With PBEsol on r2SCAN geometries, we obtain for the recoil ejection of SiF3 from the surface of HF-modified (5.5 nm⁻²) reconstructed a-SiO2 surface with OH (1.45 nm² cell, 0 K, initial velocity along the outward normal given to the whole SiF3 unit, which is anchored by 2 Si-O bonds and whose Si sits 1.77 Å below the top atom) (remark: not checked against measurements; a learned potential made the glass) a frozen-atom removal energy (to take neutral SiF3 far away with every atom frozen) of 9.61 eV. Calculations on Al on Ge's site next to a vacancy of O in rutile GeO2 (space group P42/mnm) (charge 0, spin 1/2, about C2v symmetry, nucleus: Ge with 6 O at 1.86 to 1.93 Å, 3.41 Å from the atom with the most spin) with DFT-HSE06 (remark: this charge is never the stable one) yield a quadrupole coupling eQVzz/h of ⁷³Ge of 13.8 MHz, a field-gradient asymmetry η of 0.04, a net spin on the atom (in its Voronoi cell) of 0.020 electrons, a net s spin on the atom (in its PAW sphere) of 0.011 electrons, a net p spin on the atom (in its PAW sphere) of 0.011 electrons and a net d spin on the atom (in its PAW sphere) of 0.003 electrons. With DFT-r2SCAN, we obtain for Sn-doped tetragonal ZrO2 (P42/nmc) with 6.25% of the cation sites substituted (polar-phase (001) in-plane lattice, ε∥ = 0%, this phase in its lowest-energy epitaxial orientation, single quasirandom Zr30Sn2O64 supercell) (remark: the same calculation in r2SCAN+rVV10 missed its lab check) an energy relative to the polar Pca21 film of 29.9 meV per formula unit. With DFT-r2SCAN, we obtain for an O atom (bonded to 2 Ga and 1 Zn; to 3 Ga and 1 Zn without the defect; 3.12 Å from the defect) at interstitial H (charge +1; as a hydroxyl; nearest metals Ga at 2.4 Å, Ga at 2.5 Å, Ga at 2.7 Å, Ga at 3.1 Å and Ga at 3.4 Å) in amorphous Ga-Zn oxide (Ga:Zn = 5:1) (remark: such values missed their lab check; a learned potential made the glass; includes a lasting rearrangement of the glass) a quadrupole coupling C_Q of ¹⁷O of 5.02 MHz and a field-gradient asymmetry η of 0.72.